## Zn3LiB (space group P6/mmm, no. 191), external pressure of 6 GPa
PBE results
volume per atom: 12.9 Å^3/atom

## Pb3Si3N8 (space group R3, no. 146)
PBEsol results
volume per atom: 12.8 Å^3/atom

## AlGaO3 (space group R-3, no. 148), -0.8% isotropic strain within the (0001) plane
PBEsol+D3 results
volume per atom: 9.0 Å^3/atom

## SnCdSb2 (space group P3m1, no. 156), +1% axial strain in the [0001] direction
PBEsol results
volume per atom: 34.3 Å^3/atom

## PdNi3 (space group P4/mmm)
PBEsol results
volume per atom: 11.5 Å^3/atom

## SrMg2Bi2 (space group P-3m1), -2.4% uniaxial strain along [11-20]
LDA results
volume per atom: 30.1 Å^3/atom

## Zn5Mg3S8 (space group Pm, no. 6), +2% isotropic strain within the (100) plane
PET-OMAD-S (machine-learned potential) results
volume per atom: 20.9 Å^3/atom

## Mn2NF (space group R-3m, no. 166)
PBEsol results
remark: not the ground state
volume per atom: 10.1 Å^3/atom